Calculations on MoO2Cl2* + Si* → MoO2Cl* + SiCl* over Mo(321) at an Si precoverage of 5.4 per nm² (1.11 nm² surface supercell) with RPBE//rev-vdW-DF2 (remark: it may split as it lands; the barrier may be too low, as DFT didn't follow the whole path) yield an activation barrier from the separately adsorbed reactants of 0.84 eV. Calculations on the step in which adsorbed CCH2CHCCCHCHC and adsorbed O react to give adsorbed CCHCHCCCHCHC and adsorbed OH on Ir(100) with RPBE//rev-vdW-DF2 (remark: a much lower path may exist) yield an activation barrier from the separately adsorbed reactants of 1.14 eV. Calculations on the reaction Ru(C2H5)Cp(CO)2* + O* → Ru(C2H4)Cp(CO)2* + OH* on Ru(0001) precovered with 7.5 O per nm² (1.59 nm² surface supercell) with rev-vdW-DF2 (remark: this method missed its lab check on clean surfaces' barriers; an adsorbed state may be short-lived) yield an activation barrier from the separately adsorbed reactants of 1.94 eV. Calculations on the reaction ZrBr* + H* → Zr* + HBr* on Si-terminated ZrSi2(021) (axes c < a < b) with r2SCAN+rVV10//rev-vdW-DF2 (remark: the same calculation in rev-vdW-DF2 missed its lab check; the path's real top is probably higher; probably too high; only an estimate, as no saddle converged; the top lies below the separated reactants or products) yield an activation barrier from the separately adsorbed reactants of 2.72 eV. Calculations on RhCl(PF3)2* + H* → Rh(PF3)2* + HCl* over Rh(111) at an H precoverage of 5.1 per nm² (1.57 nm² surface supercell) with r2SCAN+rVV10//rev-vdW-DF2 (remark: the same calculation in rev-vdW-DF2 missed its lab check on clean surfaces' barriers; it may split as it lands; the barrier may be too low, as DFT didn't follow the whole path; DFT didn't follow the whole path; the slab's lower magnetic state isn't used) yield an activation barrier from the separately adsorbed reactants of 1.82 eV. Calculations on the formation of C2H6* and Al* from Al(C2H5)* and H* on the Al-terminated Ni2Al3 (10-11) facet with optB88-vdW//rev-vdW-DF2 (remark: the same calculation in rev-vdW-DF2 missed its lab check) yield an activation barrier from the separately adsorbed reactants of 1.79 eV. Calculations on the reaction of adsorbed Al(CH3CH(CH2)CH3)3 with adsorbed CuCl to Al(CH3CH(CH2)CH3)3Cl* + Cu* on η2 phase CuAl(001), Al/Cu-terminated, axes b < c < a with r2SCAN+rVV10//rev-vdW-DF2 (remark: the same calculation in rev-vdW-DF2 missed its lab check; a pose with a barely broken bond is lower; only an estimate, as no saddle converged) yield an activation barrier from the separately adsorbed reactants of 1.67 eV. With rev-vdW-DF2, we obtain for the step in which adsorbed Pt(CH3)2(CO)2 and adsorbed O react to give adsorbed Pt(CH2)(CH3)(CO)2 and adsorbed OH on Pt(111) (remark: this method missed its lab check) an activation barrier from the separately adsorbed reactants of 1.47 eV. Calculations on the reaction Hf(CH3O)(MeCp)2(CH3)* + H* → Hf(CH3O)(MeCp)2* + CH4* on Hf/N-terminated HfN(100) with RPBE//rev-vdW-DF2 (remark: the barrier may be far too high, as the path may not begin at the reactant's lowest pose) yield an activation barrier from the separately adsorbed reactants of 2.53 eV.